Relaxed structures from a DFT study of these cases:
- (cyclopentadienyl)tris(dimethylamido)hafnium adsorbed on a full inhibitor layer of butyltrihydroxysilane (bound by Si(nBu)(OH)3 → SiC4H11O3* + ½ H2; 5.1 per nm²) on bare Ru(0001)
- the reaction [C4H11O3Si]H* + HfCp(NMe2)3 → [C4H11O3Si]Hf(C5H5)(NMe2)2* + HNMe2 (HfCp(NMe2)3 = (cyclopentadienyl)tris(dimethylamido)hafnium) at a full inhibitor layer of butyltrihydroxysilane (bound by Si(nBu)(OH)3 → SiC4H11O3* + ½ H2; 5.1 per nm²) on bare Ru(0001)
- the reaction HfCp(NMe2)3 → Hf(C5H5)(NMe2)2* + NMe2* (HfCp(NMe2)3 = (cyclopentadienyl)tris(dimethylamido)hafnium) at a full inhibitor layer of butyltrihydroxysilane (bound by Si(nBu)(OH)3 → SiC4H11O3* + ½ H2; 5.1 per nm²) on bare Ru(0001)
- the reaction HfCp(NMe2)3 → C11H22HfN3* + H* (by C-H scission; HfCp(NMe2)3 = (cyclopentadienyl)tris(dimethylamido)hafnium) at a full inhibitor layer of butyltrihydroxysilane (bound by Si(nBu)(OH)3 → SiC4H11O3* + ½ H2; 5.1 per nm²) on bare Ru(0001)
- (cyclopentadienyl)tris(dimethylamido)hafnium adsorbed on a full inhibitor layer of butyltrihydroxysilane (bound by Si(nBu)(OH)3 → SiC4H11O3* + ½ H2; 5.1 per nm²), less one molecule per cell, on bare Ru(0001)
- the reaction [C4H10O3Si]H* + HfCp(NMe2)3 → [C4H10O3Si]Hf(C5H5)(NMe2)2* + HNMe2 (HfCp(NMe2)3 = (cyclopentadienyl)tris(dimethylamido)hafnium) at a full inhibitor layer of butyltrihydroxysilane (bound by Si(nBu)(OH)3 → SiC4H11O3* + ½ H2; 5.1 per nm²), less one molecule per cell, on bare Ru(0001)
- the reaction HfCp(NMe2)3 → C11H22HfN3* + H* (by C-H scission; HfCp(NMe2)3 = (cyclopentadienyl)tris(dimethylamido)hafnium) at a full inhibitor layer of butyltrihydroxysilane (bound by Si(nBu)(OH)3 → SiC4H11O3* + ½ H2; 5.1 per nm²), less one molecule per cell, on bare Ru(0001)
- the reaction HfCp(NMe2)3 → Hf(C5H5)(NMe2)2* + NMe2* (HfCp(NMe2)3 = (cyclopentadienyl)tris(dimethylamido)hafnium) at a full inhibitor layer of butyltrihydroxysilane (bound by Si(nBu)(OH)3 → SiC4H11O3* + ½ H2; 5.1 per nm²), less one molecule per cell, on bare Ru(0001)

They can include metastable forms and reference structures, such as a clean host or a free molecule. Learned potentials proposed many of the starting structures, and made any amorphous part.

A slab (C39H100HfN3O21Ru100Si7, net moment 0.8 μB), relaxed in r2SCAN+rVV10 with the first 50 atoms held:
271
Lattice="13.485 0 0 -6.7425 11.6784 0 0 0 35" pbc="T T F"
Ru 0 1.557 6
Ru 2.697 1.557 6
Ru 5.394 1.557 6
Ru 8.091 1.557 6
Ru 10.788 1.557 6
Ru -1.349 3.893 6
Ru 1.348 3.893 6
Ru 4.045 3.893 6
Ru 6.742 3.893 6
Ru 9.439 3.893 6
Ru -2.697 6.229 6
Ru 0 6.229 6
Ru 2.697 6.229 6
Ru 5.394 6.229 6
Ru 8.091 6.229 6
Ru -4.046 8.564 6
Ru -1.349 8.564 6
Ru 1.348 8.564 6
Ru 4.045 8.564 6
Ru 6.742 8.564 6
Ru -5.394 10.9 6
Ru -2.697 10.9 6
Ru 0 10.9 6
Ru 2.697 10.9 6
Ru 5.394 10.9 6
Ru 1.348 0.779 8.126
Ru 4.045 0.779 8.126
Ru 6.742 0.779 8.126
Ru 9.439 0.779 8.126
Ru 12.136 0.779 8.126
Ru 0 3.114 8.126
Ru 2.697 3.114 8.126
Ru 5.394 3.114 8.126
Ru 8.091 3.114 8.126
Ru 10.788 3.114 8.126
Ru -1.349 5.45 8.126
Ru 1.348 5.45 8.126
Ru 4.045 5.45 8.126
Ru 6.742 5.45 8.126
Ru 9.439 5.45 8.126
Ru -2.697 7.786 8.126
Ru 0 7.786 8.126
Ru 2.697 7.786 8.126
Ru 5.394 7.786 8.126
Ru 8.091 7.786 8.126
Ru -4.046 10.121 8.126
Ru -1.349 10.121 8.126
Ru 1.348 10.121 8.126
Ru 4.045 10.121 8.126
Ru 6.742 10.121 8.126
Ru 2.695 1.554 10.244
Ru 5.387 1.556 10.25
Ru 10.789 1.562 10.249
Ru 1.349 3.884 10.238
Ru 4.049 3.896 10.232
Ru 2.693 6.235 10.247
Ru 5.395 6.232 10.241
Ru -0.002 1.55 10.252
Ru 8.085 1.566 10.256
Ru -1.353 3.894 10.253
Ru 6.744 3.89 10.258
Ru 9.446 3.897 10.275
Ru -2.696 6.221 10.266
Ru -0.003 6.226 10.267
Ru 8.091 6.239 10.271
Ru -4.042 8.562 10.273
Ru -1.34 8.557 10.269
Ru 1.355 8.564 10.279
Ru 4.048 8.569 10.259
Ru 6.752 8.569 10.263
Ru -5.383 10.89 10.26
Ru -2.697 10.896 10.265
Ru 0.007 10.898 10.26
Ru 2.696 10.893 10.259
Ru 5.395 10.898 10.254
Ru 4.022 5.439 12.243
Ru 1.323 0.785 12.293
Ru 4.009 0.785 12.291
Ru 6.725 0.79 12.28
Ru 9.433 0.791 12.265
Ru 12.16 0.793 12.265
Ru 0.013 3.067 12.28
Ru 2.686 3.113 12.267
Ru 5.349 3.119 12.283
Ru 8.095 3.124 12.302
Ru 10.819 3.096 12.327
Ru -1.336 5.426 12.308
Ru 1.358 5.408 12.278
Ru 6.706 5.44 12.28
Ru 9.421 5.471 12.314
Ru -2.669 7.769 12.296
Ru 0.032 7.768 12.322
Ru 2.735 7.758 12.31
Ru 5.401 7.771 12.284
Ru 8.089 7.818 12.324
Ru -4.022 10.132 12.32
Ru -1.333 10.122 12.286
Ru 1.357 10.127 12.317
Ru 4.05 10.135 12.301
Ru 6.744 10.165 12.316
H 1.344 2.332 13.397
O 9.354 0.798 14.429
O 5.132 3.196 14.424
O 6.497 5.218 14.435
O 1.489 5.302 14.443
O 2.99 7.478 14.433
O -2.505 7.656 14.376
O 4.068 10.27 14.406
O 3.969 0.875 14.524
O 6.63 0.947 14.481
O 10.76 3.057 14.514
H 5.817 4.417 14.519
O -1.424 5.471 14.491
O 5.402 7.721 14.451
O 8.059 8.012 14.5
O -1.229 10.123 14.472
O 6.53 10.137 14.532
O 1.352 10.165 14.502
H 9.31 3.159 14.641
O 8.274 3.255 14.619
O 9.127 5.691 14.616
H -1.914 6.388 14.61
H 4.377 7.691 14.645
H 5.533 10.379 14.585
H 7.49 1.363 14.686
H 10.066 1.44 14.658
H 8.904 6.675 14.669
O 0.418 7.765 14.688
H 0.804 8.7 14.679
H -0.258 10.239 14.686
H 3.665 0.001 14.834
H -4.477 9.304 14.757
O -3.708 9.954 14.791
H -0.011 2.658 14.924
H 0.883 4.643 14.851
Si 2.714 10.884 15.006
Si 5.274 1.734 15.06
Si 1.71 6.802 15.113
Si 6.653 8.566 15.075
Si -2.325 9.063 15.109
Si 7.885 4.763 15.157
Si -1.737 4.074 15.302
O -0.226 3.404 15.512
H 11.036 1.101 16.414
H 5.457 4.434 16.717
H 10.264 5.201 16.836
C 2.853 11.205 16.838
C 5.486 1.774 16.9
C 1.846 6.427 16.933
H -1.379 7.855 16.927
C 6.713 8.624 16.938
C -1.988 8.766 16.91
H 6.31 2.486 17.032
C -2.447 4.442 16.983
C 7.583 4.82 17.003
H 5.014 11.299 16.964
H -0.215 11.55 16.976
H 8.741 0.154 17.125
C 10.898 0.281 17.131
H 1.183 5.565 17.099
H 2.863 6.028 17.069
H 5.848 6.083 17.057
H 7.288 9.539 17.144
H 4.652 9.26 17.226
H 10.501 3.529 17.277
C 6.101 5.059 17.341
H 7.343 7.809 17.311
H -1.351 9.557 17.315
H 4.62 2.237 17.385
H 2.787 10.301 17.449
H 7.944 3.887 17.455
H 8.196 5.609 17.455
H -3.782 7.698 17.472
C 5.872 0.479 17.612
H 1.571 2.331 17.722
C 5.415 8.677 17.749
H -3.896 9.428 17.701
H 2.366 0.269 17.843
H 4.99 7.672 17.85
C -3.213 8.577 17.804
H -1.769 11.56 17.8
H -0.906 2.202 17.9
H 0.554 7.898 17.856
H 2.254 8.313 17.918
H -1.191 5.896 17.988
C 1.554 7.475 18.004
C -1.552 4.872 18.147
H -0.658 4.244 18.199
H 2.933 3.21 18.443
C 10.995 0.884 18.526
H -0.337 0.768 18.736
C 12.358 1.525 18.728
H 10.197 1.627 18.65
C 2.011 2.659 18.668
H 7.437 1.409 18.752
C 5.735 4.818 18.804
C 2.485 0.345 18.92
C 6.579 0.749 18.937
H 4.676 5.073 18.934
H 5.821 3.746 19.021
H 5.925 10.323 19.023
H 1.009 10.612 19.003
H 1.311 3.358 19.131
C 5.65 9.269 19.137
H 10.809 0.113 19.282
C -2.83 8.411 19.269
H 1.066 5.946 19.42
C 1.647 6.876 19.405
H -2.132 7.572 19.357
C -2.303 4.791 19.474
H -3.143 5.495 19.454
H -4.006 11.149 19.504
H 5.901 1.318 19.587
N 2.272 1.523 19.552
H 10.733 3.794 19.555
H 2.688 6.587 19.59
H 6.55 6.673 19.572
H 6.525 8.786 19.586
H -2.269 9.3 19.579
H 3.562 9.573 19.621
C 0.309 11.163 19.635
H -1.05 2.089 19.661
H 7.615 5.282 19.788
C 6.571 5.605 19.802
H 8.857 7.357 19.864
H -0.526 10.494 19.851
C 4.457 9.13 20.066
C -4.017 8.2 20.196
H -4.664 9.082 20.219
H 4.238 8.078 20.265
H 0.115 8.076 20.356
H 2.956 4.569 20.464
C 1.159 7.794 20.516
H 1.74 8.716 20.558
H 0.814 11.381 20.58
H -0.62 4.314 20.743
C -1.432 5.047 20.694
H -0.979 6.041 20.664
H 6.199 5.478 20.821
H 4.626 9.621 21.027
H 4.711 0.337 21.144
H 12.301 0.357 21.13
H -6.296 11.359 21.069
H -3.697 7.993 21.22
H 4.998 3.088 21.368
C 3.009 4.091 21.428
H 1.232 7.311 21.493
H -2.004 4.969 21.621
H -2.243 10.324 21.587
C 13.21 0.189 21.721
Hf 2.194 1.696 21.672
C 4.087 3.306 21.908
C -2.367 11.354 21.949
N 0.264 1.438 22.245
N -3.745 11.621 22.302
C 2.012 4.124 22.425
H 1.062 4.632 22.35
H 11.857 2.344 22.457
H 6.213 11.171 22.534
H -1.683 11.485 22.803
C -0.726 2.117 23.045
H -4.187 9.678 22.995
C 3.759 2.864 23.212
C -4.21 10.723 23.335
H -0.338 3.055 23.438
C 2.47 3.359 23.527
H -5.232 10.965 23.625
H 4.372 2.241 23.845
H 12.439 1.496 23.895
H -3.578 10.784 24.235
H 1.932 3.18 24.446

A slab (C28H77O21Ru100Si7), relaxed in r2SCAN+rVV10 with the first 50 atoms held:
233
Lattice="13.485 0 0 -6.7425 11.6784 0 0 0 30" pbc="T T F"
Ru 0 1.557 6
Ru 2.697 1.557 6
Ru 5.394 1.557 6
Ru 8.091 1.557 6
Ru 10.788 1.557 6
Ru -1.349 3.893 6
Ru 1.348 3.893 6
Ru 4.045 3.893 6
Ru 6.742 3.893 6
Ru 9.439 3.893 6
Ru -2.697 6.229 6
Ru 0 6.229 6
Ru 2.697 6.229 6
Ru 5.394 6.229 6
Ru 8.091 6.229 6
Ru -4.046 8.564 6
Ru -1.349 8.564 6
Ru 1.348 8.564 6
Ru 4.045 8.564 6
Ru 6.742 8.564 6
Ru -5.394 10.9 6
Ru -2.697 10.9 6
Ru 0 10.9 6
Ru 2.697 10.9 6
Ru 5.394 10.9 6
Ru 1.348 0.779 8.126
Ru 4.045 0.779 8.126
Ru 6.742 0.779 8.126
Ru 9.439 0.779 8.126
Ru 12.136 0.779 8.126
Ru 0 3.114 8.126
Ru 2.697 3.114 8.126
Ru 5.394 3.114 8.126
Ru 8.091 3.114 8.126
Ru 10.788 3.114 8.126
Ru -1.349 5.45 8.126
Ru 1.348 5.45 8.126
Ru 4.045 5.45 8.126
Ru 6.742 5.45 8.126
Ru 9.439 5.45 8.126
Ru -2.697 7.786 8.126
Ru 0 7.786 8.126
Ru 2.697 7.786 8.126
Ru 5.394 7.786 8.126
Ru 8.091 7.786 8.126
Ru -4.046 10.121 8.126
Ru -1.349 10.121 8.126
Ru 1.348 10.121 8.126
Ru 4.045 10.121 8.126
Ru 6.742 10.121 8.126
Ru 8.084 1.56 10.244
Ru 10.793 1.557 10.242
Ru 4.041 3.889 10.237
Ru 6.748 3.897 10.249
Ru 5.396 6.229 10.241
Ru -0.001 10.902 10.239
Ru 0.004 1.559 10.268
Ru 2.695 1.557 10.252
Ru 5.392 1.557 10.253
Ru -1.335 3.898 10.261
Ru 1.348 3.878 10.263
Ru 9.438 3.898 10.257
Ru -2.699 6.221 10.263
Ru 0.002 6.217 10.272
Ru 2.692 6.226 10.254
Ru 8.082 6.233 10.269
Ru -4.05 8.57 10.269
Ru -1.342 8.566 10.266
Ru 1.35 8.556 10.258
Ru 4.048 8.573 10.259
Ru 6.748 8.572 10.263
Ru -5.387 10.906 10.276
Ru -2.697 10.897 10.258
Ru 2.702 10.896 10.251
Ru 5.393 10.902 10.26
Ru 4.041 5.421 12.244
Ru 1.358 0.795 12.309
Ru 4.06 0.809 12.29
Ru 6.704 0.801 12.259
Ru 9.426 0.789 12.27
Ru 12.148 0.788 12.265
Ru 0.007 3.095 12.343
Ru 2.748 3.089 12.281
Ru 5.389 3.081 12.277
Ru 8.085 3.093 12.314
Ru 10.806 3.1 12.269
Ru 1.402 5.399 12.318
Ru 6.684 5.408 12.306
Ru -1.364 5.455 12.309
Ru 9.399 5.463 12.313
Ru -2.691 7.78 12.279
Ru 0.03 7.76 12.309
Ru 2.721 7.772 12.289
Ru 5.394 7.763 12.285
Ru 8.069 7.807 12.315
Ru -4.024 10.144 12.332
Ru 1.343 10.115 12.27
Ru 4.032 10.149 12.313
Ru -1.327 10.152 12.31
Ru 6.731 10.159 12.311
O 6.38 5.029 14.349
O 9.245 0.79 14.424
O 10.777 3.113 14.403
O 2.906 7.685 14.371
O -2.629 7.755 14.421
O -1.206 10.125 14.406
O 1.31 10.098 14.413
O 3.967 10.348 14.434
H 1.585 0.36 14.529
O 8.309 3.122 14.467
O -1.474 5.566 14.476
O 9.041 5.564 14.525
O 5.352 7.713 14.469
O 7.992 7.959 14.465
O 6.475 10.125 14.492
H 9.752 3.162 14.568
H 8.792 6.521 14.647
H -0.411 6.654 14.644
O 0.24 7.425 14.586
H 4.339 7.806 14.633
H -4.54 9.166 14.615
O -3.862 9.921 14.573
H 0.311 10.155 14.624
H 5.498 10.393 14.58
H 3.86 0.627 14.7
H 8.688 1.567 14.699
O -0.179 3.324 14.652
O 1.699 5.298 14.705
H -2.235 6.856 14.659
H 1.653 2.102 14.831
H 6.128 2.07 14.773
H 0.561 3.961 14.763
H 2.521 4.787 14.931
H 4.691 4.343 15.019
Si 7.764 4.558 15.028
Si 2.601 10.931 15.041
Si -1.597 4.083 15.106
Si 1.727 6.937 15.131
Si 6.622 8.559 15.068
Si -2.396 9.273 15.054
C 1.85 1.13 15.287
O 3.917 3.89 15.433
C 3.335 0.996 15.601
O 5.938 2.194 15.721
H -0.12 0.929 16.083
Si 4.369 2.434 16.117
H 3.495 0.208 16.347
H 7.359 0.595 16.516
C 0.907 0.921 16.465
H 4.898 9.949 16.838
H 0.26 10.597 16.824
C -1.914 4.117 16.93
C 7.699 4.635 16.899
C 6.707 8.765 16.909
C -2.153 9.118 16.886
C 2.369 11.038 16.877
H -5.664 11.596 16.87
C 1.905 7.107 16.966
H -1.091 8.859 17.006
H 7.485 9.533 17.03
H 10.127 2.505 17.101
H 5.546 4.606 17.05
H -2.645 4.919 17.104
H 6.203 6.186 17.127
C 0.903 11.425 17.143
H 0.939 2.966 17.171
H 2.944 6.855 17.217
H -2.839 7.094 17.183
H 1.786 8.169 17.215
H 9.795 0.115 17.281
H 7.876 3.62 17.277
H 8.531 5.249 17.266
H 11.782 2.009 17.37
H -1.005 4.439 17.446
H 7.084 7.882 17.429
H -2.265 10.105 17.353
H 2.627 10.097 17.371
C 6.383 5.164 17.471
H -0.086 6.483 17.542
H -4.068 8.3 17.484
C 5.405 9.274 17.535
C 1.07 1.955 17.57
C 11.069 2.817 17.567
H 1.116 5.202 17.586
C -3.003 8.085 17.622
H 4.719 8.43 17.68
O 4.315 2.502 17.753
C 0.956 6.263 17.813
H 2.058 1.908 18.03
H 4.908 3.116 18.193
H 0.328 1.815 18.361
C 7.297 0.097 18.585
H 6.236 0.369 18.622
H 6.151 10.944 18.647
H 7.846 0.997 18.886
C 5.605 10.016 18.855
C 6.303 5.12 18.993
C 10.874 2.97 19.075
C -2.696 8.032 19.114
H 4.139 4.896 19.151
H 4.697 6.563 19.182
H -1.62 7.867 19.249
H 4.627 10.318 19.244
H 10.006 3.616 19.252
H 6.542 4.106 19.344
C 1.131 6.476 19.313
H 0.274 9.746 19.27
H 9.882 1.064 19.418
H 7.083 5.763 19.417
H -3.254 5.965 19.426
H -1.748 3.503 19.485
C 4.937 5.55 19.518
H 2.189 6.348 19.568
H 0.885 7.515 19.56
H -2.908 9.012 19.555
H 7.377 9.001 19.595
H 1.887 10.384 19.602
C 0.825 10.644 19.566
H 11.613 1.045 19.728
H 8.929 7.108 19.736
C 10.71 1.653 19.816
C -3.48 6.95 19.839
H 0.553 4.482 19.927
H -0.779 5.638 19.907
C 6.357 9.222 19.915
C 0.283 5.521 20.14
H 5.861 8.271 20.127
H 4.898 5.543 20.609
H 0.515 10.905 20.579
H 10.518 1.814 20.879
H -3.25 6.922 20.905
H 6.42 9.778 20.852
H 0.409 5.688 21.211

A slab (C39H100HfN3O21Ru100Si7), relaxed in r2SCAN+rVV10 with the first 50 atoms held:
271
Lattice="13.485 0 0 -6.7425 11.6784 0 0 0 35" pbc="T T F"
Ru 0 1.557 6
Ru 2.697 1.557 6
Ru 5.394 1.557 6
Ru 8.091 1.557 6
Ru 10.788 1.557 6
Ru -1.349 3.893 6
Ru 1.348 3.893 6
Ru 4.045 3.893 6
Ru 6.742 3.893 6
Ru 9.439 3.893 6
Ru -2.697 6.229 6
Ru 0 6.229 6
Ru 2.697 6.229 6
Ru 5.394 6.229 6
Ru 8.091 6.229 6
Ru -4.046 8.564 6
Ru -1.349 8.564 6
Ru 1.348 8.564 6
Ru 4.045 8.564 6
Ru 6.742 8.564 6
Ru -5.394 10.9 6
Ru -2.697 10.9 6
Ru 0 10.9 6
Ru 2.697 10.9 6
Ru 5.394 10.9 6
Ru 1.348 0.779 8.126
Ru 4.045 0.779 8.126
Ru 6.742 0.779 8.126
Ru 9.439 0.779 8.126
Ru 12.136 0.779 8.126
Ru 0 3.114 8.126
Ru 2.697 3.114 8.126
Ru 5.394 3.114 8.126
Ru 8.091 3.114 8.126
Ru 10.788 3.114 8.126
Ru -1.349 5.45 8.126
Ru 1.348 5.45 8.126
Ru 4.045 5.45 8.126
Ru 6.742 5.45 8.126
Ru 9.439 5.45 8.126
Ru -2.697 7.786 8.126
Ru 0 7.786 8.126
Ru 2.697 7.786 8.126
Ru 5.394 7.786 8.126
Ru 8.091 7.786 8.126
Ru -4.046 10.121 8.126
Ru -1.349 10.121 8.126
Ru 1.348 10.121 8.126
Ru 4.045 10.121 8.126
Ru 6.742 10.121 8.126
Ru 2.699 1.557 10.245
Ru 8.081 1.562 10.249
Ru 10.791 1.563 10.249
Ru 4.041 3.888 10.249
Ru 2.692 6.226 10.25
Ru 5.395 6.223 10.234
Ru 4.042 8.572 10.249
Ru 0.006 1.557 10.265
Ru 5.393 1.558 10.257
Ru -1.343 3.888 10.266
Ru 1.348 3.879 10.257
Ru 6.743 3.898 10.254
Ru 9.44 3.893 10.267
Ru -2.701 6.218 10.252
Ru -0.002 6.223 10.258
Ru 8.078 6.235 10.272
Ru -4.053 8.573 10.268
Ru -1.338 8.568 10.264
Ru 1.347 8.562 10.262
Ru 6.753 8.576 10.257
Ru -5.383 10.906 10.277
Ru -2.694 10.896 10.261
Ru 0.002 10.903 10.25
Ru 2.7 10.896 10.255
Ru 5.396 10.902 10.258
Ru 1.371 0.797 12.304
Ru 4.072 0.81 12.286
Ru 6.709 0.802 12.268
Ru 9.423 0.789 12.27
Ru 12.156 0.787 12.264
Ru 0.013 3.1 12.346
Ru 2.74 3.106 12.286
Ru 5.378 3.084 12.288
Ru 8.062 3.098 12.317
Ru 10.792 3.096 12.311
Ru -1.362 5.449 12.29
Ru 1.385 5.403 12.282
Ru 4.022 5.415 12.258
Ru 6.674 5.415 12.313
Ru 9.398 5.466 12.307
Ru -2.69 7.777 12.258
Ru 0.035 7.755 12.315
Ru 2.713 7.754 12.279
Ru 5.394 7.766 12.252
Ru 8.067 7.812 12.326
Ru -4.018 10.143 12.338
Ru -1.317 10.148 12.319
Ru 1.354 10.122 12.292
Ru 4.044 10.137 12.303
Ru 6.741 10.163 12.313
O 2.923 7.538 14.324
H 2.051 0.678 14.354
O 9.387 0.812 14.433
O 6.36 5.106 14.387
O -1.477 5.523 14.399
O -2.623 7.713 14.36
O 5.34 7.709 14.358
O -1.168 10.089 14.419
O 4.034 10.25 14.42
O 10.761 3.038 14.46
O 9.064 5.623 14.498
O 7.979 7.977 14.523
O 6.515 10.126 14.501
O 1.379 10.189 14.484
H 9.193 3.122 14.647
O 8.196 3.22 14.552
O -0.122 3.315 14.588
H 8.852 6.592 14.621
H -2.212 6.807 14.584
O 0.296 7.345 14.644
H 4.318 7.723 14.552
O -3.822 9.919 14.613
H 5.538 10.4 14.581
H 10.07 1.489 14.669
H -0.349 6.57 14.666
H -4.535 9.201 14.671
H 0.388 10.217 14.699
H 0.615 3.929 14.807
H 4.282 1.034 14.878
H 2.078 2.376 14.867
Si -1.581 4.025 15.039
Si -2.363 9.214 15.024
Si 7.75 4.737 15.079
Si 6.563 8.548 15.052
Si 2.739 10.942 15.052
C 2.189 1.352 15.239
O 1.72 5.264 15.223
Si 1.78 6.932 15.269
H 4.747 4.329 15.471
H 2.543 4.791 15.496
H 6.423 2.161 15.617
H 0.136 0.95 15.674
C 3.61 1.136 15.752
O 4.047 3.937 16.031
C 1.09 0.98 16.211
H 3.677 0.17 16.265
O 6.09 2.263 16.518
H -5.447 11.636 16.523
H 7.494 0.339 16.658
Si 4.467 2.477 16.733
H -1.089 8.225 16.662
H 2.672 8.519 16.806
C -2.017 8.798 16.793
C -1.69 4.298 16.869
C 7.832 4.967 16.93
H -3.305 7.079 16.931
C 6.276 8.556 16.884
C 2.747 11.179 16.889
H -2.351 5.164 17
C 2.209 7.541 16.973
H 5.189 8.504 17.03
H 10.143 0.369 17.058
H 0.637 2.886 17.123
H 5.806 5.724 17.131
H 8.463 5.858 17.054
H -0.698 4.654 17.185
H 3.04 6.886 17.279
H 6.673 7.622 17.279
H 6.422 10.667 17.276
C 0.973 1.891 17.417
H 8.412 4.142 17.36
H -1.715 9.682 17.364
H -5.549 9.81 17.417
H 3.214 10.357 17.434
C 1.339 11.498 17.42
H 11.77 2.217 17.513
C -3.008 7.924 17.562
C 6.868 9.739 17.648
H 0.81 10.557 17.622
H 10.245 3.052 17.694
C 6.542 5.175 17.729
C 11.329 3.179 17.797
H -3.937 8.468 17.768
H 1.924 2.019 17.934
H 0.429 8.372 17.866
H 6.081 4.213 17.951
H 0.259 1.495 18.145
H 2.745 4.239 18.061
C 1.209 7.651 18.121
H -3.313 10.362 18.197
O 4.206 2.452 18.327
H 0.695 6.698 18.278
H 8.624 1.623 18.428
H 2.548 0.178 18.541
H -1.608 6.707 18.644
H 4.952 0.418 18.714
C 8.089 0.696 18.667
H 1.154 4.636 18.739
H 7.063 1.012 18.883
C 2.239 4.629 18.938
H 7.374 6.811 18.852
C -2.42 7.405 18.873
C 6.769 5.92 19.038
C -3.539 11.1 18.964
H 2.544 5.672 19.064
H 4.932 7.034 19.061
C -1.801 3.494 19.245
H 4.55 9.28 19.163
C 6.686 9.695 19.164
H 4.978 10.99 19.246
H -0.71 3.49 19.333
H 9.576 5.889 19.308
H 2.244 9.119 19.284
C 1.875 8.099 19.419
H -1.95 8.235 19.402
N 4.424 0.047 19.501
H -2.113 4.518 19.467
H -1.069 10.014 19.453
H 2.764 7.489 19.604
H 7.012 8.727 19.558
C 5.26 9.99 19.59
H 7.339 10.447 19.614
H 2.987 11.359 19.647
H 7.386 5.314 19.709
C 5.459 6.32 19.698
H 4.8 5.458 19.83
C -3.433 6.744 19.79
H -4.061 10.613 19.783
C 8.724 0.03 19.878
H 11.335 1.507 20.044
N 2.549 3.864 20.118
H -4.225 7.446 20.067
H 9.981 2.62 20.248
C -1.485 10.723 20.173
H 1.404 10.841 20.203
C 11.072 2.546 20.26
Hf 3.792 2.246 20.352
H 0.665 2.336 20.353
H 6.43 3.932 20.463
H 0.101 8.689 20.529
H 0.232 0.643 20.637
C 0.962 8.028 20.634
H 8.817 0.709 20.727
H -2.965 6.39 20.712
H 5.612 6.792 20.672
H 5.14 9.964 20.675
H -0.665 11.196 20.703
H 0.577 7.015 20.77
H 6.888 1.362 20.915
H -2.091 10.168 20.89
C 0.799 1.501 21.033
H 0.807 4.571 21.087
N 2.204 1.186 21.19
C 5.913 3.324 21.184
H 11.41 2.769 21.274
C 1.891 4.464 21.26
C 6.144 1.956 21.414
H 2.278 5.476 21.467
H 1.488 8.313 21.548
H -5.055 10.903 21.803
H 0.332 1.757 22
C 4.869 3.741 22.049
C 2.309 0.08 22.119
H 4.458 4.735 22.111
H 2.014 3.86 22.159
H -3.412 11.398 22.215
C 5.243 1.516 22.405
H 5.181 0.516 22.805
C 4.457 2.62 22.802
H 1.955 0.357 23.127
H 3.664 2.6 23.535
